DFT results

silicon vacancy with 2 added hydrogen atoms near the interface of Si2N2O on silicon(001), z = 3.5 Å into Si, with z = 0 at interface 1 | HISS (remark: one site in one model; one charge is only metastable; includes a wider rearrangement of the stack; a broken-symmetry spin state; the same calculation in HSE06 missed its lab check) | transition level above valence band of Si (0/-1): 1.48 eV